DFT results

Formula, System, Theory, Remark, Result
CHC adsorbed on Ru(0001), 1.02 nm² cell, rev-vdW-DF2, lies above a mixture of thinner and denser layers in rev-vdW-DF2, work function (8.8 per nm²) 3.68 eV; mean Bader charge per adsorbate (8.8 per nm²) -0.56 e
bare Rh(111) surface, "C atom (bonded to 2 H, C and S) of intact adsorbed EtSH, coverage 1.01 per nm²", r2SCAN ΔSCF on r2SCAN+rVV10 geometries, "not checked against measurements; at best metastable, as a reacted form is lower", "core-level C 1s binding-energy shift (relative to C bonded to 2 H, C and S in gaseous EtSH, after adding the adsorbate-free surface's work function) -1.37 eV; initial-state part of the C 1s shift (relative to C bonded to 2 H, C and S in gaseous EtSH, after adding the adsorbate-free surface's work function) 1.47 eV; final-state (screening) part of the C 1s shift (relative to C bonded to 2 H, C and S in gaseous EtSH, after adding the adsorbate-free surface's work function) -2.84 eV"
the gas-phase reaction Ag(iPr-amd) + H2O → Ag(OH) + HiPr-amd, "iPr-amd: N,N'-diisopropylacetamidinato", transition-state theory on r2SCAN-D4//PBE0-D3(BJ), not checked against measurements; the saddle lies below the separated products; the reactants first form a complex; the barrier from the reactants' complex may be much higher, log10 of the rate per molecule in s⁻¹ under 100 Pa of the co-reactant (200 °C) 2.1; log10 of the rate per molecule in s⁻¹ under 100 Pa of the co-reactant (300 °C) 3.1; log10 of the rate per molecule in s⁻¹ under 100 Pa of the co-reactant (400 °C) 3.9
gas-phase reaction Te(CF3)2 → Te(CF3) + CF3, -, ωB97M(2)//PBE0-D3(BJ), spin-orbit coupling is treated only roughly, bond dissociation enthalpy at 298 K 214.5 kJ/mol